Simulation summary

| Crystal | Symmetry | Case | Method | Remark | Resonant frequency of phonon–defect scattering [THz] |
|---|---|---|---|---|---|
| 4H-SiC | P63mc | Bi on Si's site, 4H polytype, hexagonal (h) Si site, charge +1 | r²SCAN + T-matrix | not checked against measurements; the defect's scattering is probably a little low; a weak resonance can come from the cell's size | 3.5 |
| AlN (aluminium nitride) | - | substitutional B impurity at the N site (B_{N}), defect charge of -2 | r²SCAN + T-matrix | not checked against measurements; the defect's scattering is probably a little low; a weak resonance can come from the cell's size; the change in the bonds probably reaches beyond the atoms calculated | 3.1 |
| zinc-blende GaAs | F-43m | C on Ga's site, charge +1 | r²SCAN + T-matrix | not checked against measurements; the defect's scattering is probably a little low; a weak resonance can come from the cell's size | 3.6 |
| C | Fd-3m | In on C's site, charge +1, 2 unpaired electrons | PBEsol (partly with r²SCAN force constants) + T-matrix | not checked against measurements; leaves out scattering by the defect's spin or reorientation; rough, as its spin state depends on the k-points | 5.2 |
| alpha-aluminium oxide | - | substitutional Si impurity at the Al site (Si_{Al}), defect charge of -1 | PBEsol (partly with r²SCAN force constants) + T-matrix | not checked against measurements; the defect's scattering is probably a little low; a weak resonance can come from the cell's size; rough, as a distortion around the defect is nearly unstable | 2.3 |